DFT results

Be2CdZnTe4 (P3m1) by HSE06 hybrid DFT => frequency of the lowest Γ-point optical mode (negative values denote imaginary frequencies) 30.30 cm^-1
HfCuSn (P63mc, #186), +2% uniaxial strain along [1-100] by DFT (PBEsol) => frequency of the lowest Γ-point optical mode (negative values denote imaginary frequencies) 91.09 cm^-1
Co5Pd (P-3m1, #164), at 15 GPa by MEAM (force field) => frequency of the lowest Γ-point optical mode (negative values denote imaginary frequencies) 79.88 cm^-1
MgHfAuZn (F-43m) by r2SCAN meta-GGA => frequency of the lowest Γ-point optical mode (negative values denote imaginary frequencies) 96.14 cm^-1
half-Heusler TiIrAs (F-43m, #216) by MACE-MPA-0 (machine-learned potential) => frequency of the lowest Γ-point optical mode (negative values denote imaginary frequencies) 171.0 cm^-1
ZnCdSSe (Cm, #8) by DFT (PBEsol) => frequency of the lowest Γ-point optical mode (negative values denote imaginary frequencies) 40.26 cm^-1
Sc2AlN3 (I4/mmm) by GAM => frequency of the lowest Γ-point optical mode (negative values denote imaginary frequencies) -77.18 cm^-1
In2GaAsP2 (I-4m2, #119) by r2SCAN meta-GGA => frequency of the lowest Γ-point optical mode (negative values denote imaginary frequencies) 57.10 cm^-1
NiAs-type NbS, -1.5% biaxial strain in the (10-10) plane by HSE06 hybrid DFT => frequency of the lowest Γ-point optical mode (negative values denote imaginary frequencies) 155.7 cm^-1
Cd5S4Se (R3m, #160), at 4 GPa by r2SCAN meta-GGA => frequency of the lowest Γ-point optical mode (negative values denote imaginary frequencies) 21.36 cm^-1
In4AsPSb2 (I-4, #82), +2% uniaxial strain along [001], other dimensions held by DFT (PBEsol) => frequency of the lowest Γ-point optical mode (negative values denote imaginary frequencies) 45.40 cm^-1
CuAl (P6/mmm, #191) by DFT (PBEsol) => frequency of the lowest Γ-point optical mode (negative values denote imaginary frequencies) 70.62 cm^-1
RbIrSe2 (R-3m) by r2SCAN meta-GGA => frequency of the lowest Γ-point optical mode (negative values denote imaginary frequencies) 72.01 cm^-1
TlSbF6 (C2/m, #12) by DFT (PBEsol) => frequency of the lowest Γ-point optical mode (negative values denote imaginary frequencies) 21.64 cm^-1, ⟨ε∞⟩ 2.274, isotropically averaged refractive index n(λ → ∞) 1.508
Sr2AuCoSi2 (P-4m2) by SevenNet-0 (machine-learned potential) (remark: not the ground state; doubtful: it relaxed to a cell whose proportions differ from the given one's by over 8%) => frequency of the lowest Γ-point optical mode (negative values denote imaginary frequencies) -52.64 cm^-1
Zn2HgSeTe2 (Cm, #8) by MACE-MPA-0 (machine-learned potential) => frequency of the lowest Γ-point optical mode (negative values denote imaginary frequencies) 35.79 cm^-1
WPt2 (I4/mmm, #139) by DFT (PBEsol) => frequency of the lowest Γ-point optical mode (negative values denote imaginary frequencies) 75.60 cm^-1
RaAuTeF (P4/nmm, #129) by r2SCAN meta-GGA => frequency of the lowest Γ-point optical mode (negative values denote imaginary frequencies) -43.37 cm^-1
ScVO4 (P2/c, #13) by r2SCAN meta-GGA => frequency of the lowest Γ-point optical mode (negative values denote imaginary frequencies) 72.20 cm^-1
SeTe2 (P1), -1% biaxial strain in the (001) plane by r²SCAN+D3(BJ) => frequency of the lowest Γ-point optical mode (negative values denote imaginary frequencies) 47.48 cm^-1
BiTeO (I4/mmm) by DFT (PBEsol) => frequency of the lowest Γ-point optical mode (negative values denote imaginary frequencies) 45.96 cm^-1
SrCu2SiAs (I4mm) by PET-OMAD-S (machine-learned potential) => frequency of the lowest Γ-point optical mode (negative values denote imaginary frequencies) 53.97 cm^-1
Hf2TiNbGe2 (P-4m2, #115) by DFT (PBEsol) => frequency of the lowest Γ-point optical mode (negative values denote imaginary frequencies) 96.18 cm^-1, phonon-limited in-plane resistivity ρab at 300 K 24.25 μΩ-cm, c-axis electron-phonon resistivity at 300 K 34.51 μΩ-cm, electron-phonon coupling constant λ 0.321, electronic mean free path at T = 300 K 6.000 nm
Y2Ag2Se3S (Cm, #8), at 2 GPa by DFT (PBEsol) => frequency of the lowest Γ-point optical mode (negative values denote imaginary frequencies) 56.28 cm^-1, ⟨ε∞⟩ 8.744, isotropically averaged refractive index n(λ → ∞) 2.957